{"compound": "Bi2BrGdO4", "space_group": "P4/mmm, No. 123", "method": "r2SCAN+SOC", "Gd orbital moment for magnetization along the c axis [Bohr magnetons]": 0.016, "orbital magnetic moment of gadolinium with spins along [110] [Bohr magnetons]": 0.016}
{"compound": "Au3K2RbSb2", "space_group": "R-3m, No. 166", "method": "r2SCAN+rVV10", "Vzz(Au) [×10²¹ V/m²]": -40.1, "gold electric field gradient (EFG) asymmetry parameter": 0.21, "Au quadrupolar coupling magnitude [MHz]": 530, "highest ν_NQR(Au) [MHz]": 267}